Computed values

Cu₄Si₂S₄TeSe (Cm, monoclinic) was studied in HSE, where its highest zone-center phonon frequency of the computed cell equals 559.5 cm-1 and its excess enthalpy over a mechanical mixture of Imm2 Cu₂SiS₂Se and Imm2 Cu₂SiS₂Te equals 1.991 meV/atom.
BaSrGa4O8 (P-31m) was studied in r²SCAN+D4, where its highest zone-center phonon frequency of the computed cell equals 860.0 cm-1.
BaCaSnBi (Pmmm, orthorhombic) was studied in PET-OMat-S (machine-learned potential), where its highest zone-center phonon frequency of the computed cell equals 152.8 cm-1.
Within r²SCAN, InSe (I4/mcm, tetragonal) is found to have a highest zone-center phonon frequency of the computed cell of 233.9 cm-1.
Within r²SCAN, Mg₃CdHg₂Se₂Te₄ (P1, triclinic) is found to have a highest zone-center phonon frequency of the computed cell of 278.5 cm-1 and an excess enthalpy over a mechanical mixture of Cm Cd₂HgSeTe₂ and Cm Mg₂HgSeTe₂ of -3.109 meV/atom.
Within PET-MAD-S 1.6 (machine-learned potential), K₂I₂BrCl (P1, triclinic) is found to have a highest zone-center phonon frequency of the computed cell of 183.7 cm-1.
Ni₅Si (Cmmm, orthorhombic) was studied in PET-OMat-S (machine-learned potential), where its highest zone-center phonon frequency of the computed cell equals 327.0 cm-1.
Ba₂ZrSnO₆ (Fm-3m, cubic) was studied in LDA, where its highest zone-center phonon frequency of the computed cell equals 793.9 cm-1.
Within LDA, CdI₂ (R-3m, rhombohedral) is found to have a highest zone-center phonon frequency of the computed cell of 142.5 cm-1.
Within HSE, MgHgS₂ (Pmn2₁, orthorhombic) is found to have a highest zone-center phonon frequency of the computed cell of 348.9 cm-1.
Within r²SCAN+D3(BJ), Mg₆TeS₅ (Cm, monoclinic) is found to have a highest zone-center phonon frequency of the computed cell of 404.9 cm-1 and an excess enthalpy over a mechanical mixture of R-3m MgTe and R-3m MgS of 10.96 meV/atom.
Ir₅Ni (P4/mmm, tetragonal) was studied in SevenNet-0 (machine-learned potential), where its highest zone-center phonon frequency of the computed cell equals 195.4 cm-1.